r2SCAN gives a crystalline Pt3Nb/amorphous ZrO2 stack, with 2 O/nm² at the interface (remark: a learned potential made the glass; this method failed its lab check) an effective work function of 4.796 eV.

r2SCAN gives a crystalline Nb3Ru/amorphous Al2O3 stack (remark: a learned potential made the glass; this method failed its lab check) an effective work function of 3.881 eV.

r2SCAN gives a largely disordered HfNi/amorphous Al2O3 stack, with 4.5 O/nm² at the interface (remark: a learned potential made the glass; this method failed its lab check) an effective work function of 3.726 eV.

r2SCAN predicts that a crystalline V/amorphous ZrO2 stack, with 7 O/nm² at the interface (remark: a learned potential made the glass; this method failed its lab check) has an effective work function of 3.606 eV.

r2SCAN predicts that crystalline HfTaN2 on amorphous HfO2 (remark: a learned potential made the glass; this method failed its lab check) has an effective work function of 3.982 eV.

r2SCAN gives a crystalline CuW/amorphous HfSiO4 stack, with 7 O/nm² at the interface (remark: a learned potential made the glass; this method failed its lab check) an effective work function of 5.117 eV.

r2SCAN predicts that a crystalline IrNb/amorphous HfO2 stack (remark: a learned potential made the glass; this method failed its lab check) has an effective work function of 4.126 eV.

r2SCAN gives a largely disordered NiTi/amorphous Al2O3 stack, with 4.5 O/nm² at the interface (remark: a learned potential made the glass; this method failed its lab check) an effective work function of 3.860 eV.

r2SCAN gives a crystalline MoW/amorphous HfSiO4 stack, with 7 O/nm² at the interface (remark: a learned potential made the glass; this method failed its lab check) an effective work function of 4.896 eV.

r2SCAN predicts that a Co3Ni/amorphous SiO2 stack (remark: a learned potential made the glass) has an effective work function of 4.193 eV, a work function of the parted electrode of 4.462 eV and a unrelaxed work of separation of 0.792 J/m².

r2SCAN predicts that NiTa on amorphous HfSiO4 (remark: a learned potential made the glass; this method failed a lab check: effective work function on HfO₂) has an effective work function of 4.291 eV.

r2SCAN predicts that a largely disordered CdMo/amorphous Al2O3 stack, with 2 O/nm² at the interface (remark: a learned potential made the glass; this method failed its lab check) has an effective work function of 3.993 eV.